Relaxed structures from a DFT study of an O vacancy near the interface of GeO2 on Ge(110)

They can include metastable forms and reference structures, such as a clean host or a free molecule. Learned potentials proposed many of the starting structures, and made any amorphous part.

A periodic cell (Ge127H4O70, charge -2), relaxed in HSE06:
201
Lattice="11.3532 0 0 0 12.0419 0 -0.2367 0.3268 27.2834" pbc="T T T"
Ge 2.799 2.089 0.687
Ge 1.344 0.125 0.821
Ge 2.644 6.144 0.773
Ge 8.483 6.107 0.755
Ge 2.67 10.068 0.791
Ge 8.432 10.102 0.779
Ge 7.11 0.105 0.907
Ge 8.675 1.938 0.947
Ge 7.265 3.967 0.912
Ge 1.344 4.053 0.883
Ge 1.216 8.117 1.045
Ge 7.07 8.1 1
Ge 4.278 2.099 2.703
Ge 4.261 6.08 2.718
Ge 5.615 0.049 2.821
Ge 9.901 6.086 2.816
Ge 4.185 10.087 2.793
Ge 9.848 10.127 2.817
Ge 10.021 2.071 2.945
Ge 0.017 4.106 2.933
Ge 5.74 4.079 2.852
Ge 5.651 8.1 2.946
Ge 0.021 12.075 2.894
Ge 11.254 8.123 3.047
Ge 7.05 0.07 4.828
Ge 2.863 2.083 4.758
Ge 2.879 6.082 4.797
Ge 8.496 6.085 4.843
Ge 8.486 10.125 4.846
Ge 8.492 2.072 4.858
Ge 1.456 4.092 4.89
Ge 7.077 4.085 4.907
Ge 1.432 8.08 4.938
Ge 7.084 8.1 4.909
Ge 2.846 10.088 4.851
Ge 1.455 12.099 4.868
Ge 4.25 2.082 6.816
Ge 9.934 2.079 6.844
Ge 4.273 6.091 6.844
Ge 9.939 6.077 6.849
Ge 9.947 10.109 6.831
Ge 5.67 12.118 6.842
Ge 0.012 4.082 6.872
Ge 5.684 4.081 6.923
Ge 0.002 8.086 6.917
Ge 5.692 8.094 6.892
Ge 4.267 10.093 6.853
Ge 0.009 12.122 6.854
Ge 2.834 2.086 8.837
Ge 7.133 8.082 8.848
Ge 2.826 10.102 8.845
Ge 8.544 10.096 8.841
Ge 7.126 12.112 8.816
Ge 8.545 2.082 8.858
Ge 1.422 4.1 8.883
Ge 7.116 4.083 8.941
Ge 2.861 6.085 8.866
Ge 8.55 6.085 8.878
Ge 1.425 8.077 8.91
Ge 1.418 12.116 8.863
Ge 4.278 2.079 10.834
Ge 9.991 2.115 10.842
Ge 5.762 8.085 10.845
Ge 4.309 10.048 10.788
Ge 5.672 12.093 10.774
Ge 0.035 4.13 10.912
Ge 4.291 6.108 10.88
Ge 9.904 6.102 10.944
Ge 0.033 8.09 10.931
Ge 9.959 10.084 10.854
Ge 0.021 12.099 10.887
Ge 5.687 4.088 10.962
Ge 7.205 12.086 12.664
Ge 2.861 2.066 12.842
Ge 8.501 2.1 12.771
Ge 8.47 9.977 12.787
Ge 1.563 12.028 12.812
Ge 1.478 4.108 12.924
Ge 8.338 6.201 12.883
Ge 1.552 8.118 12.887
Ge 3.064 10.08 12.886
Ge 2.966 6.12 12.972
Ge 7.028 4.096 13.064
Ge 6.799 8.15 13.066
Ge 5.845 12.164 14.641
Ge 9.977 1.873 14.69
Ge 0.053 11.95 14.72
Ge 4.3 2.003 14.839
Ge 11.195 4.022 14.793
Ge 9.907 6.106 14.763
Ge 0.025 8.061 14.807
Ge 9.93 10.018 14.757
Ge 4.522 10.095 14.938
Ge 5.468 4.186 15.114
Ge 4.369 6.473 15.058
Ge 6.089 8.226 15.811
O 7.045 0.284 15.996
H 9.09 10.072 16.039
O 3.219 10.624 16.07
O 3.215 1.544 16.192
O 0.732 4.201 16.337
O 9.006 6.289 16.303
O 3.088 6.385 16.332
O 0.844 11.983 16.316
O 0.783 8.109 16.418
Ge 8.441 1.258 16.463
Ge 2.54 12.066 16.739
O 7.971 2.745 17.262
Ge 6.621 3.856 17.309
Ge 2.067 7.373 17.319
H 6.34 11.573 17.353
O 5.598 8.301 17.588
O 10.995 2.063 17.709
O 9.032 0.22 17.783
Ge 0.114 3.72 17.888
O 5.619 11.238 17.917
Ge 8.955 5.854 17.983
O 7.336 5.225 18.191
O 2.773 8.678 18.222
O 5.496 3.124 18.486
O 10.163 4.705 18.476
O 2.644 12.107 18.481
O 1.367 6.341 18.551
Ge 5.853 9.672 18.611
Ge 10.254 0.921 18.796
O 1.422 3.633 19.032
O 9.229 7.247 19.027
O 7.503 9.552 19.217
O 3.853 5.204 19.408
O -0.058 11.738 19.445
Ge 2.118 5.132 19.553
Ge 1.637 11.747 19.844
Ge 4.868 3.87 19.909
Ge 3.136 9.019 19.881
Ge 8.131 8.158 20.022
O 4.748 9.622 19.961
O 9.658 1.881 20.118
O 6.835 7.077 20.456
O 1.99 10.175 20.495
O 3.774 2.952 20.897
O 6.177 4.329 20.962
O 3.086 7.662 20.967
O 1.912 0.869 21.113
O 1.587 5.338 21.201
O 7.489 0.629 21.321
O 8.765 8.792 21.543
Ge 8.929 1.551 21.641
Ge 6.646 5.843 21.639
O 4.624 0.37 21.729
Ge 3.347 1.547 21.804
Ge 1.966 6.832 21.984
O 0.495 7.735 22.23
O 8.513 3.071 22.306
O 6.308 10.312 22.276
Ge 6.213 12.054 22.327
O 5.335 6.435 22.636
O 10.092 0.838 22.72
O 8.049 5.67 22.683
Ge 7.743 9.461 22.803
O 0.031 10.436 22.995
O 2.899 1.915 23.456
Ge 8.592 4.248 23.548
O 2.674 6.418 23.525
Ge 0.225 8.819 23.555
O 8.589 10.692 23.672
Ge 10.141 11.45 23.679
O 6.405 0.716 23.921
O 7.213 8.227 23.897
Ge 5.731 7.333 24.058
O 10.197 4.512 24.179
O 4.589 3.871 24.398
O 10.139 8.326 24.445
O 4.439 8.41 24.561
Ge 3.074 3.067 24.746
O 1.559 8.676 24.703
O 7.467 3.816 24.812
O 1.767 4.234 24.82
Ge 2.04 7.003 25.023
H 4.005 12.291 25.002
O 0.165 2.146 25.115
Ge 0.082 3.897 25.249
Ge 5.927 4.467 25.328
O 6.056 6.196 25.325
Ge 5.478 12.192 25.302
O 10.509 11.657 25.359
O 0.446 6.336 25.488
O 5.981 10.526 25.595
Ge 10.455 7.414 25.901
Ge 4.758 9.356 26.002
Ge 10.872 1.039 26.316
O 3.22 2.273 26.301
O 3.08 6.718 26.384
O 9.095 6.504 26.452
O 3.373 10.252 26.556
O 5.969 0.982 26.746
O 9.353 1.807 26.768
H 9.068 10.404 26.813
O 5.713 4.074 27
O -0.211 4.193 26.956
O 5.42 8.301 27.193
O 10.966 8.503 27.16

A periodic cell (Ge127H4O70, charge -1, net moment 1 μB), relaxed in HSE06:
201
Lattice="11.3532 0 0 0 12.0419 0 -0.2367 0.3268 27.2834" pbc="T T T"
Ge 2.793 2.098 0.692
Ge 1.344 0.131 0.832
Ge 8.486 6.118 0.757
Ge 2.639 6.155 0.778
Ge 2.67 10.074 0.803
Ge 8.426 10.111 0.793
Ge 7.106 0.114 0.915
Ge 7.266 3.978 0.908
Ge 1.34 4.063 0.885
Ge 8.67 1.947 0.958
Ge 7.072 8.106 1.019
Ge 1.211 8.127 1.051
Ge 4.273 2.11 2.708
Ge 4.257 6.091 2.725
Ge 5.609 0.059 2.829
Ge 5.736 4.089 2.849
Ge 9.898 6.094 2.824
Ge 4.183 10.095 2.806
Ge 9.842 10.136 2.831
Ge 0.017 0.04 2.904
Ge 0.012 4.115 2.937
Ge 10.018 2.079 2.955
Ge 5.647 8.108 2.965
Ge 11.248 8.131 3.053
Ge 7.044 0.079 4.835
Ge 2.854 2.093 4.763
Ge 2.871 6.091 4.802
Ge 1.449 0.064 4.878
Ge 8.487 2.08 4.867
Ge 1.448 4.101 4.897
Ge 7.072 4.093 4.909
Ge 8.489 6.094 4.851
Ge 1.425 8.088 4.944
Ge 7.078 8.108 4.934
Ge 2.838 10.095 4.861
Ge 8.479 10.133 4.86
Ge 5.659 0.083 6.845
Ge 4.242 2.09 6.819
Ge 9.937 10.115 6.845
Ge 0.003 0.085 6.865
Ge 9.929 2.087 6.853
Ge 0.004 4.093 6.88
Ge 5.673 4.09 6.923
Ge 4.265 6.101 6.85
Ge 9.928 6.088 6.859
Ge -0.006 8.094 6.922
Ge 5.685 8.1 6.925
Ge 4.26 10.098 6.861
Ge 2.825 2.093 8.839
Ge 7.114 12.119 8.815
Ge 8.528 2.09 8.857
Ge 1.413 4.107 8.891
Ge 7.105 4.092 8.94
Ge 2.853 6.095 8.871
Ge 8.533 6.097 8.887
Ge 1.415 8.085 8.915
Ge 7.114 8.093 8.904
Ge 2.821 10.105 8.853
Ge 8.531 10.104 8.856
Ge 1.411 12.121 8.875
Ge 4.267 2.086 10.834
Ge 9.964 2.122 10.841
Ge 4.3 10.066 10.802
Ge 5.666 12.104 10.776
Ge 0.012 4.129 10.911
Ge 4.277 6.101 10.892
Ge 9.898 6.111 10.941
Ge 0.024 8.097 10.935
Ge 5.731 8.089 10.926
Ge 9.952 10.091 10.862
Ge 0.003 12.116 10.892
Ge 5.68 4.09 10.963
Ge 7.194 12.103 12.667
Ge 2.847 2.078 12.836
Ge 8.5 2.109 12.787
Ge 8.515 10.039 12.835
Ge 1.524 12.056 12.825
Ge 1.431 4.091 12.928
Ge 2.902 6.099 12.937
Ge 8.388 6.158 12.919
Ge 1.523 8.121 12.901
Ge 3.002 10.101 12.856
Ge 7.021 4.096 13.062
Ge 6.941 8.155 13.095
Ge 5.855 0.195 14.646
Ge 9.956 1.888 14.717
Ge 4.275 2.044 14.831
Ge 11.2 4.01 14.834
Ge 9.923 6.095 14.814
Ge 0.018 8.061 14.832
Ge 9.945 10.033 14.815
Ge 0.041 11.977 14.751
Ge 4.425 10.258 14.889
Ge 4.247 6.302 15.033
Ge 5.52 4.159 15.141
Ge 5.739 8.238 15.473
O 7.052 0.304 15.997
H 9.081 10.069 16.08
O 3.156 10.678 16.065
O 3.203 1.599 16.19
O 3.022 6.234 16.335
O 8.977 6.302 16.319
O 0.824 12.033 16.346
O 0.752 4.156 16.366
O 0.813 8.1 16.424
Ge 8.451 1.262 16.505
Ge 2.517 12.136 16.755
O 7.953 2.726 17.32
Ge 2.053 7.288 17.316
O 5.898 8.225 17.284
H 6.344 11.517 17.258
Ge 6.618 3.848 17.363
O 10.989 2.029 17.718
O 5.612 11.088 17.741
O 9.043 12.233 17.795
Ge 0.108 3.682 17.912
Ge 8.951 5.845 18
O 2.929 8.539 18.138
O 7.329 5.225 18.215
Ge 5.968 9.543 18.43
O 5.466 3.128 18.506
O 10.136 4.661 18.45
O 2.678 12.183 18.483
O 1.326 6.319 18.573
Ge 10.287 0.865 18.809
O 1.39 3.613 19.081
O 9.284 7.201 19.065
O 7.585 9.49 19.105
O 3.815 5.193 19.411
O -0.001 11.676 19.415
Ge 2.083 5.117 19.592
Ge 3.237 8.938 19.803
O 4.893 9.415 19.798
Ge 1.692 11.723 19.836
Ge 4.835 3.872 19.935
Ge 8.171 8.142 20.019
O 9.712 1.819 20.136
O 6.862 7.069 20.429
O 2.123 10.136 20.392
O 3.735 2.946 20.905
O 3.114 7.63 20.936
O 6.147 4.341 20.975
O 1.924 0.806 21.142
O 1.565 5.357 21.234
O 7.495 0.659 21.333
O 8.769 8.82 21.527
Ge 6.643 5.857 21.634
O 4.639 0.379 21.713
Ge 8.946 1.563 21.655
Ge 3.345 1.533 21.823
Ge 1.981 6.859 21.99
O 8.567 3.127 22.238
O 0.531 7.796 22.218
O 6.312 10.322 22.25
Ge 6.222 12.064 22.331
O 5.335 6.476 22.617
O 8.042 5.689 22.682
O 10.076 0.877 22.782
Ge 7.743 9.473 22.794
O 0.035 10.467 23.006
O 2.901 1.902 23.472
Ge 8.598 4.259 23.528
O 2.684 6.447 23.532
Ge 0.242 8.85 23.565
O 8.585 10.706 23.661
Ge 10.136 11.465 23.702
O 6.4 0.716 23.929
O 7.219 8.241 23.89
Ge 5.739 7.345 24.057
O 10.193 4.52 24.188
O 4.581 3.879 24.393
O 10.152 8.343 24.442
O 4.449 8.416 24.574
O 1.571 8.702 24.715
Ge 3.071 3.072 24.751
O 7.458 3.795 24.767
O 1.761 4.236 24.809
Ge 2.048 7.027 25.031
H 4.004 12.284 25.015
O 0.168 2.145 25.131
Ge 0.079 3.897 25.249
Ge 5.934 4.464 25.31
O 6.073 6.193 25.307
Ge 5.477 12.19 25.314
O 10.495 11.655 25.386
O 0.454 6.357 25.49
O 5.989 10.527 25.612
Ge 10.46 7.431 25.902
Ge 4.765 9.357 26.02
Ge 10.868 1.043 26.332
O 3.221 2.286 26.31
O 3.084 6.732 26.395
O 9.097 6.525 26.456
O 3.382 10.256 26.577
O 5.967 0.987 26.755
O 9.354 1.82 26.783
H 9.069 10.409 26.834
O 5.728 4.076 26.986
O -0.21 4.209 26.955
O 5.424 8.298 27.21
O 10.966 8.518 27.165

A periodic cell (Ge254H8O141), relaxed in HSE06:
403
Lattice="11.3532 12.0419 0 -11.3532 12.0419 0 -0.2367 0.3268 27.2834" pbc="T T T"
Ge -8.584 14.149 0.695
Ge 2.767 14.149 0.696
Ge -2.88 18.178 0.749
Ge -2.88 6.13 0.754
Ge 2.618 6.167 0.772
Ge -8.696 10.08 0.809
Ge -2.95 10.121 0.804
Ge 2.655 10.079 0.8
Ge 8.397 10.115 0.808
Ge -10.027 12.176 0.846
Ge 1.324 12.177 0.835
Ge 2.619 18.213 0.772
Ge 1.319 4.076 0.882
Ge -4.267 12.169 0.921
Ge 7.087 12.165 0.921
Ge -4.101 16.039 0.898
Ge 7.252 16.034 0.879
Ge 1.323 16.122 0.887
Ge -4.294 8.113 1.046
Ge 1.192 8.14 1.047
Ge 7.048 8.111 1.044
Ge -2.705 14.005 0.963
Ge 8.647 14.004 0.975
Ge 1.191 20.184 1.046
Ge 4.23 6.103 2.728
Ge -7.104 14.164 2.709
Ge 4.249 14.162 2.704
Ge 4.232 18.149 2.721
Ge -1.478 6.106 2.83
Ge -7.191 10.105 2.814
Ge -1.535 10.143 2.84
Ge 4.16 10.105 2.809
Ge -5.769 12.113 2.831
Ge 5.584 12.112 2.831
Ge -5.641 16.145 2.839
Ge 5.71 16.145 2.813
Ge -1.48 18.15 2.825
Ge -1.538 22.184 2.842
Ge -0.01 4.128 2.939
Ge -11.363 12.089 2.913
Ge -0.011 12.09 2.904
Ge -0.012 16.173 2.938
Ge -1.355 2.089 2.968
Ge -5.729 8.118 2.993
Ge 5.62 8.116 2.995
Ge -1.356 14.134 2.958
Ge -0.129 20.185 3.048
Ge -0.126 8.142 3.05
Ge 2.842 6.105 4.806
Ge -4.335 12.133 4.835
Ge 7.017 12.133 4.837
Ge -8.53 14.146 4.761
Ge 2.821 14.145 4.753
Ge 2.841 18.149 4.797
Ge 1.42 4.117 4.903
Ge -2.892 6.102 4.858
Ge 1.397 8.102 4.945
Ge -8.543 10.104 4.864
Ge -2.906 10.139 4.866
Ge 2.81 10.105 4.86
Ge 8.445 10.14 4.868
Ge -9.934 12.116 4.885
Ge 1.417 12.116 4.878
Ge -2.893 14.133 4.865
Ge 8.461 14.133 4.872
Ge -4.312 16.145 4.904
Ge 7.043 16.145 4.872
Ge 1.421 16.159 4.899
Ge -2.895 18.144 4.853
Ge 1.395 20.145 4.94
Ge -4.304 8.116 4.972
Ge 7.047 8.116 4.974
Ge -5.725 12.137 6.841
Ge 5.627 12.137 6.845
Ge -7.147 14.142 6.815
Ge 4.205 14.141 6.803
Ge 4.231 18.157 6.842
Ge -1.454 2.097 6.862
Ge -0.031 4.106 6.885
Ge -1.46 6.105 6.872
Ge 4.232 6.112 6.855
Ge -0.038 8.104 6.919
Ge -7.124 10.114 6.864
Ge -1.455 10.119 6.852
Ge 4.229 10.113 6.862
Ge -11.385 12.132 6.869
Ge -0.036 12.131 6.861
Ge -1.455 14.14 6.851
Ge -5.716 16.14 6.917
Ge -0.031 16.147 6.878
Ge 5.635 16.141 6.87
Ge -1.463 18.144 6.861
Ge -0.044 20.147 6.912
Ge -1.456 22.164 6.852
Ge -5.705 8.112 6.97
Ge 5.648 8.111 6.975
Ge -8.569 10.114 8.847
Ge 2.786 10.112 8.847
Ge -4.274 12.134 8.811
Ge 7.078 12.134 8.819
Ge -8.569 14.144 8.83
Ge 2.778 14.138 8.814
Ge 2.806 18.156 8.85
Ge 1.376 4.12 8.895
Ge -2.858 6.107 8.906
Ge 2.815 6.107 8.868
Ge 1.377 8.097 8.914
Ge -2.866 10.114 8.865
Ge 8.487 10.117 8.865
Ge -9.981 12.13 8.88
Ge 1.367 12.125 8.869
Ge -2.861 14.145 8.851
Ge 8.493 14.143 8.861
Ge -4.289 16.143 8.934
Ge 7.071 16.145 8.863
Ge 1.379 16.162 8.885
Ge -2.86 18.144 8.893
Ge 1.37 20.144 8.902
Ge -4.281 8.105 8.97
Ge 7.075 8.102 8.974
Ge -7.108 10.107 10.809
Ge 4.253 10.098 10.805
Ge -5.72 12.124 10.77
Ge 5.636 12.12 10.783
Ge -7.131 14.14 10.822
Ge 4.224 14.134 10.794
Ge -1.429 14.175 10.832
Ge 5.63 16.14 10.838
Ge -1.436 2.131 10.857
Ge -0.033 4.134 10.91
Ge 4.225 6.093 10.896
Ge -0.016 8.105 10.933
Ge -1.448 10.095 10.866
Ge -11.401 12.132 10.886
Ge -0.054 12.123 10.874
Ge -0.024 16.176 10.903
Ge 4.219 18.144 10.868
Ge -1.49 18.159 10.936
Ge -0.025 20.153 10.917
Ge -1.448 22.147 10.864
Ge -1.492 6.12 10.967
Ge -5.706 8.104 10.987
Ge 5.652 8.098 10.994
Ge -5.71 16.134 10.96
Ge -4.192 12.126 12.659
Ge 7.162 12.126 12.682
Ge -8.449 10.149 12.829
Ge 2.922 10.134 12.828
Ge -9.926 12.1 12.845
Ge 1.448 12.076 12.808
Ge -8.55 14.132 12.818
Ge 2.804 14.112 12.789
Ge -2.871 14.162 12.791
Ge 8.463 14.172 12.815
Ge 1.368 4.082 12.926
Ge 2.814 6.092 12.907
Ge 1.465 8.134 12.906
Ge -2.86 10.078 12.862
Ge 8.497 10.078 12.862
Ge 1.388 16.121 12.916
Ge 6.943 16.135 12.897
Ge 2.813 18.145 12.885
Ge -2.973 18.165 12.94
Ge 1.464 20.185 12.877
Ge -2.982 6.104 12.977
Ge -4.367 8.144 13.089
Ge 6.982 8.152 13.101
Ge -4.371 16.13 13.056
Ge -5.509 12.303 14.642
Ge 5.869 12.293 14.688
Ge -1.433 13.943 14.734
Ge -1.494 1.938 14.81
Ge -0.041 8.053 14.836
Ge -1.443 10.04 14.844
Ge -7.001 10.375 14.822
Ge 4.347 10.377 14.839
Ge -0.008 11.986 14.752
Ge -7.126 14.118 14.809
Ge 4.205 14.072 14.789
Ge -0.16 16.043 14.847
Ge -1.431 18.128 14.828
Ge -0.018 20.115 14.816
Ge -1.446 22.081 14.847
Ge -0.042 24.055 14.793
Ge -0.159 3.997 14.879
Ge -1.46 6.067 14.914
Ge 5.445 16.183 14.891
Ge 4.156 6.205 14.982
Ge 4.141 18.283 14.967
Ge -5.837 8.263 15.184
Ge 5.495 8.254 15.204
Ge -5.835 16.187 15.152
O 3.099 10.706 16.048
O -4.322 12.375 15.999
H 9.021 10.018 16.093
H -2.307 10.079 16.107
O -8.201 10.696 16.077
O 7.037 12.376 16.067
O -8.228 13.664 16.133
O 3.123 13.667 16.145
O 6.727 16.019 16.11
O 2.985 6.197 16.317
O 0.772 12.014 16.347
O 2.994 18.25 16.324
O -2.374 18.344 16.325
O 0.824 4.059 16.361
O 0.777 8.08 16.415
O -10.551 11.979 16.352
O 0.75 16.176 16.372
O 0.812 20.16 16.385
O -2.276 6.316 16.484
Ge -2.915 13.313 16.537
Ge -8.863 12.157 16.744
Ge 2.46 12.166 16.745
Ge 8.462 13.252 16.671
O -5.208 8.206 16.854
O 6.084 8.218 16.891
H -4.99 11.448 17.183
H 6.286 11.474 17.2
Ge 2.017 7.259 17.294
Ge 2.019 19.319 17.291
O -3.43 14.766 17.351
Ge -4.76 15.892 17.387
O -5.694 10.934 17.626
O 5.559 10.954 17.598
O 9.228 12.052 17.738
O -0.341 14.033 17.716
O -0.248 1.925 17.765
O -2.312 12.225 17.803
Ge 6.899 15.728 17.817
Ge 0.244 3.571 17.93
O 7.982 14.387 17.916
Ge 0.098 15.693 17.916
Ge -2.405 17.864 18.001
Ge -2.211 5.802 18.147
O 2.928 8.513 18.066
O 2.934 20.561 18.079
Ge -5.238 9.369 18.19
Ge 6.02 9.403 18.205
O -4.049 17.288 18.196
O -1.263 16.634 18.419
O -1.084 4.537 18.472
O -3.779 5.116 18.532
O -8.613 12.259 18.452
O 2.674 12.256 18.46
O -5.923 15.183 18.515
O 1.268 18.366 18.538
O 1.322 6.29 18.56
O 5.418 15.239 18.589
Ge 10.415 12.748 18.816
Ge -1.036 12.863 18.812
O -3.624 9.29 18.855
O 7.627 9.36 18.882
O 1.541 3.578 19.075
O 1.355 15.67 19.111
O -2.029 19.18 19.094
O -1.879 7.122 19.243
O 3.851 5.245 19.436
O 0.041 11.625 19.389
O 3.747 17.269 19.431
O 0.157 23.567 19.392
Ge 2.118 5.128 19.602
O -6.266 9.088 19.57
O 5.002 9.165 19.601
Ge 2.012 17.196 19.606
Ge -7.971 8.874 19.724
Ge 3.302 8.89 19.727
Ge -9.516 11.708 19.831
Ge 1.734 11.722 19.822
Ge -3.095 8.111 20.014
Ge -6.512 15.942 19.96
Ge 4.747 15.969 20.019
Ge -3.168 20.169 19.968
O -1.585 13.822 20.142
O 9.862 13.66 20.175
O 2.288 10.161 20.338
O -4.43 7.071 20.413
O -8.896 10.187 20.382
O -4.473 19.112 20.417
O 3.113 7.628 20.901
O 3.151 19.653 20.891
O 3.635 15.047 20.966
O -7.62 15.059 20.959
O -5.162 16.388 20.959
O 6.092 16.413 21.023
O 1.916 12.831 21.147
O -9.388 12.859 21.126
O 1.548 5.383 21.221
O 1.484 17.484 21.233
O -3.834 12.732 21.343
O 7.488 12.779 21.334
O -2.61 20.955 21.43
O -2.591 8.923 21.478
Ge -4.698 5.889 21.634
Ge 8.982 13.612 21.649
Ge -4.694 17.91 21.631
O -6.679 12.494 21.68
O 4.649 12.502 21.676
Ge -2.376 13.626 21.66
Ge -7.996 13.615 21.838
Ge 3.309 13.592 21.851
Ge 1.974 6.886 21.975
Ge 1.984 18.971 21.974
O -2.66 3.21 22.082
O 0.54 7.847 22.197
O -5.059 10.361 22.216
O 6.29 10.376 22.178
O -2.727 15.216 22.192
O 0.581 19.979 22.184
Ge -5.119 12.106 22.331
Ge 6.216 12.118 22.318
O -6.009 6.538 22.591
O 5.328 6.469 22.595
O -3.297 5.711 22.671
Ge 7.711 9.509 22.723
O -3.3 17.755 22.682
Ge -3.627 9.516 22.767
O -1.272 12.958 22.82
O 9.993 12.996 22.919
O 0.029 10.496 23.013
O 0.027 22.586 23.05
Ge -2.733 4.25 23.456
O 2.671 6.468 23.519
O -8.454 13.947 23.489
O 2.872 13.928 23.505
Ge -2.747 16.315 23.512
O 2.67 18.531 23.517
Ge 0.242 8.877 23.563
O -2.786 10.743 23.642
O 8.554 10.712 23.628
Ge 0.258 20.961 23.578
Ge -1.227 11.486 23.712
Ge 10.09 11.492 23.748
O 7.201 8.256 23.797
O -4.124 8.269 23.856
O -4.959 12.77 23.94
O 6.381 12.76 23.934
Ge 5.734 7.354 24.028
Ge -5.597 7.366 24.052
O -1.171 4.506 24.19
O -1.167 16.581 24.2
O -1.205 8.365 24.431
O -6.789 15.946 24.392
O 4.559 15.932 24.368
O -1.19 20.413 24.424
O -6.891 8.419 24.593
O 4.449 8.415 24.576
O 7.431 15.781 24.632
O 1.569 8.721 24.712
O -3.911 15.83 24.722
O 1.577 20.781 24.732
O 1.743 4.239 24.808
Ge -8.29 15.128 24.761
Ge 3.057 15.125 24.761
O 1.752 16.295 24.811
Ge 2.035 7.041 25.024
H -7.358 12.28 25.014
H 3.988 12.274 25.02
Ge 2.042 19.097 25.028
O 0.174 2.131 25.166
O 0.166 14.2 25.152
Ge 5.951 16.491 25.245
Ge 0.066 3.883 25.251
O -5.241 6.179 25.265
Ge -5.886 12.191 25.319
Ge 5.462 12.179 25.317
Ge 0.071 15.952 25.255
Ge -5.417 16.521 25.287
O -5.257 18.251 25.278
O -0.886 11.665 25.401
O 10.418 11.652 25.441
O 0.442 6.379 25.486
O 0.45 18.429 25.489
O -5.365 10.532 25.627
O 5.981 10.518 25.617
Ge -0.904 7.452 25.894
Ge -0.901 19.502 25.889
Ge 4.755 9.349 26.029
Ge -6.588 9.361 26.04
Ge -0.506 13.096 26.341
O -8.137 14.346 26.323
O 3.217 14.351 26.324
Ge -0.514 1.044 26.361
O 3.069 6.746 26.392
O -2.271 18.607 26.448
O 3.074 18.792 26.394
O -2.272 6.555 26.454
O -7.968 10.266 26.595
O 3.374 10.256 26.58
H -2.302 10.415 26.849
O -5.406 13.036 26.761
O 5.949 13.022 26.757
O -2.013 13.886 26.794
O 9.345 13.901 26.806
H 9.044 10.404 26.853
O 5.763 16.097 26.921
O -0.226 4.23 26.951
O -5.623 16.136 26.963
O -0.224 16.28 26.957
O -5.938 8.298 27.232
O 5.397 8.301 27.239
O -0.403 8.539 27.161
O -0.402 20.588 27.159
